Calculated properties

Compound, Symmetry, Case, Functional, Remark, ω_max(Γ) [cm-1]
Rh5CuAl6, Cmmm, -, PBEsol, without LO-TO splitting, 393
triclinic C2H6N10S2, P-1, at p = 3 GPa, PET-OMat-S+D3(BJ) (machine-learned potential), without LO-TO splitting, 3048
tetragonal AuGaHg2S4, I-42m, -, LDA, without LO-TO splitting, 338
AsCl3, R-3, at 6 GPa, MACE-MPA-0+D3(BJ) (machine-learned potential), without LO-TO splitting, 342